DFT results

A substitutional cadmium impurity at the niobium site (Cd(Nb)) in D022 NbPd3 (dopant: Cd, 20%) was studied in HSE, where its average DOS within approximately ±0.4 eV of the Fermi level equals 0.365 states/eV per atom.
Within HSE, a neutral Cu vacancy in PtCu6 (R-3) (28-atom cell) is found to have an average DOS within approximately ±0.4 eV of the Fermi level of 0.231 states/eV per atom.
Ti substituting for Ba in cubic perovskite BaMoO3 (Pm-3m) (1 in 8) was studied in GGA-PBEsol (remark: doubtful: the cell's symmetry or starting geometry may have kept it from a lower structure), where its average DOS within approximately ±0.4 eV of the Fermi level equals 0.402 states/eV per atom, its spin polarization near the Fermi level equals 10.96 %, its total magnetic moment per cell equals 2.047 Bohr magnetons and its largest local magnetic moment (spin contribution) equals 1.750 Bohr magnetons.
CoCrV4 (P4/mmm, #123) was studied in HSE, where its average DOS within approximately ±0.4 eV of the Fermi level equals 0.635 states/eV per atom.